DFT results

crystal & case & theory & remark & result \\
\hline
gas-phase reaction SbH2(SiH3) → SbH2 + SiH3 & - & PBE0-D3(BJ) & - & ΔH$_{diss}$(298 K) of the bond 241.1 kJ mol⁻¹; ΔS of reaction at T = 298 K and p = 1 bar 146 J/(mol K) \\
gas-phase reaction BH2(SiMe3) → BH2 + SiMe3 & - & ωB97M-V//PBE0-D3(BJ) & not checked against measurements & ΔH$_{diss}$(298 K) of the bond 371.2 kJ mol⁻¹; Gibbs energy change on reaction at 298 K and 1 bar 327 kJ mol⁻¹; Gibbs energy change on reaction at 500 K and 1 bar 297 kJ mol⁻¹; Gibbs energy change on reaction at 700 K and 1 bar 267 kJ mol⁻¹ \\
the gas-phase reaction VO(OiPr)3 → VO(OiPr)2 + OiPr & - & r2SCAN-D4//PBE0-D3(BJ) & not checked against measurements & ΔH$_{diss}$(298 K) of the bond 380.9 kJ mol⁻¹ \\
gas-phase reaction SiH3(dmae) → SiH3 + dmae & dmae: 2-dimethylaminoethoxo & ωB97M-V//PBE0-D3(BJ) & not checked against measurements & ΔH$_{diss}$(298 K) of the bond 465.3 kJ mol⁻¹; Gibbs energy change on reaction at 298 K and 1 bar 411 kJ mol⁻¹; Gibbs energy change on reaction at 500 K and 1 bar 373 kJ mol⁻¹; Gibbs energy change on reaction at 700 K and 1 bar 335 kJ mol⁻¹ \\
gas-phase reaction SnMe3(OEt) → SnMe2(OEt) + Me & - & CCSD(T)//PBE0-D3(BJ) & - & ΔH$_{diss}$(298 K) of the bond 290.0 kJ mol⁻¹ \\
gas-phase reaction GaBr → Ga + Br & - & PBE0-D3(BJ) & not checked against measurements & ΔH$_{diss}$(298 K) of the bond 401.9 kJ mol⁻¹; ΔS of reaction at T = 298 K and p = 1 bar 92 J/(mol K) \\
gas-phase reaction Zr(NEt2)(OMe)3 → Zr(NEt2)(OMe)2 + OMe & - & ωB97M-V//PBE0-D3(BJ) & not checked against measurements & ΔH$_{diss}$(298 K) of the bond 466.4 kJ mol⁻¹; Gibbs energy change on reaction at 298 K and 1 bar 414 kJ mol⁻¹; Gibbs energy change on reaction at 500 K and 1 bar 376 kJ mol⁻¹; Gibbs energy change on reaction at 700 K and 1 bar 337 kJ mol⁻¹ \\
the gas-phase reaction BH2Br → BHBr + H & - & r2SCAN-D4//PBE0-D3(BJ) & not checked against measurements & ΔH$_{diss}$(298 K) of the bond 414.0 kJ mol⁻¹ \\
the gas-phase reaction SnCl2(C2H4) → SnCl2 + C2H4 & - & ωB97M-V//PBE0-D3(BJ) & not checked against measurements; a ligand is only loosely held & ΔH$_{diss}$(298 K) of the bond 31.7 kJ mol⁻¹; Gibbs energy change on reaction at 298 K and 1 bar -5 kJ mol⁻¹; Gibbs energy change on reaction at 500 K and 1 bar -33 kJ mol⁻¹; Gibbs energy change on reaction at 700 K and 1 bar -59 kJ mol⁻¹ \\
gas-phase reaction BMe3(CO) → BMe3 + CO & - & CCSD(T)//PBE0-D3(BJ) & - & ΔH$_{diss}$(298 K) of the bond 3.3 kJ mol⁻¹ \\
gas-phase reaction Hf(NMe2) → Hf + NMe2 & - & ωB97M-V//PBE0-D3(BJ) & not checked against measurements; spin-orbit coupling is treated only roughly & ΔH$_{diss}$(298 K) of the bond 335.8 kJ mol⁻¹; Gibbs energy change on reaction at 298 K and 1 bar 297 kJ mol⁻¹; Gibbs energy change on reaction at 500 K and 1 bar 270 kJ mol⁻¹; Gibbs energy change on reaction at 700 K and 1 bar 244 kJ mol⁻¹ \\
the gas-phase reaction SbCl2(OH) → SbCl2 + OH & - & PBE0-D3(BJ) & not checked against measurements & ΔH$_{diss}$(298 K) of the bond 344.0 kJ mol⁻¹; ΔS of reaction at T = 298 K and p = 1 bar 149 J/(mol K) \\